{"compound": "reduced-density amorphous InGaZnO4 (ρ = 5.24 g cm⁻³)", "system": "O atom (bonded to 2 Ga and 2 Zn; to 2 Ga and 1 Zn without the defect; 3.22 Å from the defect) at an O vacancy with one H 2.4 Å away (charge -1; as H on metal; the missing O was bonded to 1 Ga and 2 Zn; the metals nearest to the vacant site are Zn at 1.5 Å, Ga at 1.6 Å, Zn at 1.6 Å, Zn at 3.5 Å and Ga at 3.6 Å)", "method": "HSE06 on r2SCAN geometries", "remark": "such values missed their lab check; a learned potential made the glass; metals trap two of the electrons, and in HSE06 such forms are almost never as stable as charge +1", "quadrupole coupling C_Q of ¹⁷O [MHz]": 3.69}
{"compound": "H-covered Ge(001)-2×1", "system": "reaction Si2H6(g) + H* → SiH3* + SiH4(g) (exchange with a surface group; the molecule's Si atom gives one of its own H atoms to the leaving group, and takes the surface's) at a surface Sn atom next to Ge, 2.56 nm² cell", "method": "transition-state theory on r2SCAN+rVV10", "remark": "not checked against measurements", "log10 of the rate of crossing the barrier in s⁻¹ (from the gas at 1 Torr, per free site, 300 °C)": -11.1, "log10 of the rate of crossing the barrier in s⁻¹ (from the gas at 1 Torr, per free site, 400 °C)": -9.1, "log10 of the rate of crossing the barrier in s⁻¹ (from the gas at 1 Torr, per free site, 500 °C)": -7.5, "log10 of the rate constant of crossing the barrier in s⁻¹ (from the adsorbed state, 300 °C)": -3.1, "log10 of the rate constant of crossing the barrier in s⁻¹ (from the adsorbed state, 400 °C)": -0.7, "log10 of the rate constant of crossing the barrier in s⁻¹ (from the adsorbed state, 500 °C)": 1.1}
{"compound": "non-crystalline In-Zn oxide of metal composition In:Zn = 1:2", "system": "O atom (neighbours Zn at 1.99 Å (which has 4 O), In at 2.08 Å (5 O), In at 2.14 Å (5 O); 2.47 Å from the defect) at an O vacancy holding one H (charge -1; as H on metal; the missing O was bonded to 2 In and 2 Zn; nearest metals In at 1.9 Å, Zn at 2.1 Å, Zn at 2.1 Å, In at 2.2 Å and Zn at 3.5 Å)", "method": "LAK on r2SCAN geometries", "remark": "such values missed their lab check; a learned potential made the glass; it may ionize in a larger cell; metals trap two of the electrons, and in HSE06 such forms are almost never as stable as charge +1; the sign means little, as η is near 1", "quadrupole coupling C_Q of ¹⁷O [MHz]": -5.01, "field-gradient asymmetry η": 0.91}
{"compound": "Cl occupying the oxygen site in amorphous 2:1:2 In-Ga-Zn oxide", "system": "nearest neighbors of the original O atom: Zn (1.88 Å), Ga (2.07 Å), In (2.16 Å), In (2.34 Å), EF = EC, vs. ½Cl2 and ½O2", "method": "HISS", "remark": "a learned potential made the glass; not checked against measurements; one site in one model; includes a lasting rearrangement of the glass", "formation energy (charge +1) [eV]": 2.09}
{"compound": "Zr at the coincidence interface of Al(111) with Ti-terminated TiN(111)", "system": "one solute atom per 0.90 nm², matched at 13:12 surface cells, rotated by 16.1°, TiN strained by -1.7% and -1.7%", "method": "DFT (r2SCAN)", "remark": "not checked against measurements; an idealized interface, with no sites tried inside the TiN; may depend on the cell's size; the fracture surfaces are metastable; the conductor would break within itself first", "free-surface segregation energy from a substitutional site in bulk Al (negative if bound) (solute on the Al fracture surface) [eV]": -0.57}
{"compound": "Hf in place of one Si atom in the top plane of the Mo/Si-terminated tetragonal MoSi2(110) surface", "method": "RPBE on rescaled rev-vdW-DF2 geometries", "remark": "the same calculation in rev-vdW-DF2 missed its lab check on pure metals", "substitution energy (Hf taken from solid Hf, Si returned to solid Si) [eV]": 0.09, "segregation energy (from the like site 4.5 Å deep, negative if this site is favored) [eV]": -1.52}
{"compound": "SiH3CH3* → CH3* + SiH3* on F-precovered, Si-terminated TaSi2(10-12) (15.7 F/nm²)", "system": "supercell area of 1.53 nm²", "method": "harmonic transition-state theory on r2SCAN+rVV10//rev-vdW-DF2", "remark": "the same calculation in rev-vdW-DF2 missed its lab check on clean surfaces' barriers; the layer has a lower arrangement that the search missed; the barrier may be too high, as the path starts above the reactants' lowest state; the surface itself rearranges; counts from the reactant's rearranged layer; the top may be too high, as its layer is in a higher form than the reactant's; the search may have missed a lower arrangement of the layer; may include a further rebuilding of the surface", "log10 of the reaction probability per collision from the gas (300 °C, if the layer doesn't block it)": -15.3}
{"compound": "thermal ALD of HfSi on Si-terminated HfSi(210) (axes b < c < a) from HfF4, then SiH2Cl2", "system": "doses: 10 Pa for 2 s then 100 Pa for 10 s, with 5 s purges", "method": "a mean-field microkinetic model on optB88-vdW//rev-vdW-DF2 (worse than guessing on published processes)", "remark": "this model missed its lab check; some by-products' volatility is assumed; no growth of HfSi; that may be false, as this functional puts deposition too far uphill", "net Hf growth per cycle (400 °C) [atoms/nm²]": 0.020, "net Si growth per cycle (400 °C) [atoms/nm²]": 0.040}
{"compound": "gas-phase oxidative addition Rh(C2H4)Cp + SiHCl3 → RhH(SiCl3)(C2H4)Cp", "method": "transition-state theory with Eckart tunneling on PW6B95-D3(BJ)//ωB97X-D3(BJ)", "remark": "the same calculation in ωB97M-V missed its lab check on rates; overstated, as the saddle lies below the reactants; may be far slower at low pressure", "log10 of the rate constant in cm³ molecule⁻¹ s⁻¹ (100 °C, high-pressure limit)": -11.9, "log10 of the rate constant in cm³ molecule⁻¹ s⁻¹ (200 °C, high-pressure limit)": -12.7, "log10 of the rate constant in cm³ molecule⁻¹ s⁻¹ (300 °C, high-pressure limit)": -13.1, "log10 of the rate constant in cm³ molecule⁻¹ s⁻¹ (400 °C, high-pressure limit)": -13.4}
{"compound": "Si3Ge (P-4m2) with P on 1.04% of the Si sites (3.8×10²⁰ cm⁻³)", "system": "ordered alloy, periodic array of neutral dopants, site beside 4 Si, at the undoped r2SCAN lattice, site symmetry -42m, no spin-orbit coupling", "method": "TASK on r2SCAN geometries", "remark": "the same calculation in HSE06 missed its lab check; another form is close in energy, and other methods may prefer it", "optical effective mass along c (undoped host with as many electrons in rigid bands) [m_e]": 0.345, "optical effective mass perpendicular to c (undoped host with as many electrons in rigid bands) [m_e]": 0.496}
{"compound": "α-quartz SiO2", "space_group": "P3221", "system": "S on O's site next to interstitial Cu, charge 0, spin 1/2, about C1 symmetry, nucleus: Cu with 2 O at 2.15 to 2.22 Å, 1 S at 2.22 Å and 1 Si at 2.26 Å, part of the defect and with the most spin", "method": "r2SCAN on HSE06 geometries", "remark": "transition-metal guests' couplings missed their lab check; this charge is never the stable one; much of the isotropic part may be the PAW potential's error; the orbital term is left out, and may be large", "isotropic ⁶³Cu hyperfine coupling a [MHz]": 1432}
{"compound": "N dangling bond (backed by three Si) with added F near the interface of Si3N4 on Si(111)", "system": "at a depth of 5.1 Å in amorphous Si3N4 from interface 1", "method": "DFT (r2SCAN)", "remark": "one site in one model; the site was built around H, so may be tight; a lower structure may be missing; not checked against measurements", "binding energy (positive if bound) relative to interstitial F 5.2 Å into the amorphous Si3N4 (Fermi level at the VBM of Si) [eV]": -2.43, "binding energy (positive if bound) relative to interstitial F 5.2 Å into the amorphous Si3N4 (Fermi level at mid-gap of Si) [eV]": -3.19, "binding energy (positive if bound) relative to interstitial F 5.2 Å into the amorphous Si3N4 (Fermi level at the CBM of Si) [eV]": -3.95}
{"compound": "fluorinated m-HfO2(-111) at a coverage of 18.3 F atoms nm⁻²", "system": "Cl atom (bonded to Zr, and to Hf of the surface) of intact adsorbed ZrCl4, 0.76 nm⁻² coverage", "method": "PBEsol ΔSCF on r2SCAN+rVV10 geometries", "remark": "its lab check passed, but had no case like this; the surface is metastable, as it has a lower form; partly dissociated, with a bond stretched by over 18%", "core-level Cl 2p3/2 binding energy (from the vacuum level of the adsorbate-free surface, calibrated to one measured line) [eV]": 204.72}
{"compound": "Re atom dissolved interstitially in amorphous Ni55W45", "system": "starting positions at the largest voids, after relaxation, mean over sites", "method": "DFT (r2SCAN)", "remark": "not checked against measurements; a learned potential made the glass; other atoms move most in some hops", "solution energy at the easiest hop's saddle (against bulk Re) [eV]": 2.81}
{"compound": "polar orthorhombic (Pca21) HfO2 with Al on 9.38% of the cation sites and V on 9.38% of the cation sites", "system": "at zero stress, single quasirandom Hf26Al3V3O64 supercell without domain walls, tensor axes: 1 long axis, 3 along P (P = 0 in fluorite)", "method": "r2SCAN+rVV10", "clamped-ion elastic constant C33 [GPa]": 460}
{"compound": "V_O with added H near the a-ZrO2/a-SiO2 interface", "system": "at a depth of 1.2 Å in amorphous ZrO2 from interface 1", "method": "DFT (r2SCAN)", "remark": "one site in one model; the defect moves or rebonds away from this site; a lower structure may be missing; the passivant doesn't stay bonded at the defect; includes a wider rearrangement of the stack; an unsure charge correction; its depth differs with its charge; not checked against measurements", "passivation reaction energy (negative if exothermic) exchanging atoms with H2 molecules (Fermi level at mid-gap of amorphous ZrO2) [eV]": -0.90}